Simulation summary

* bcc-Mo(110)/S/bcc-Mo(110) with an interfacial S areal density of 7.1 nm⁻², layers listed bottom to top, close-packed directions aligned: r2SCAN (remark: an idealized interface) q$_{Bader}$(S), interlayer average -1.02 e, smallest distance between an sulfur atom and any molybdenum atom 2.37 Å
* the gas-phase ion-pair formation e⁻ + CF3COF → CF2CFO⁺ + F⁻ + e⁻, parent molecule: trifluoroacetyl fluoride: ωB97M-V//ωB97X-D3(BJ) (remark: not checked against measurements) thermodynamic energy threshold E$_{thr}$ at 0 K 11.11 eV